First-principles data

crystal, case, functional, remark, isotropic ¹⁷O hyperfine coupling a [MHz], axial ¹⁷O hyperfine coupling b (A∥ = a + 2b) [MHz], quadrupole coupling eQVzz/h of ¹⁷O [MHz], net spin on the atom (in its Voronoi cell) [electrons]
alpha-quartz SiO2, "Ga_Si-H_i associate, charge +1, spin 1/2, about C1 symmetry, nucleus: O with 1 Si at 1.60 Å and 1 Ga at 1.74 Å, 3.01 Å from the atom with the most spin", DD-PBE0 on HSE06 geometries, "HSE06, which gave the structure, may spread the hole too far", -1.11, -4.50, -5.79, 0.022
m-HfO2, "C_O-N_O associate, charge +2, spin 1/2, on the O site with 3 Hf at a mean 2.08 Å and the O site with 3 Hf at a mean 2.08 Å, about C1 symmetry, nucleus: O with 4 Hf at 2.07 to 2.31 Å, 4.05 Å from the atom with the most spin", PBEsol on HSE06 geometries, -, -6.00, -2.68, 0.72, 0.020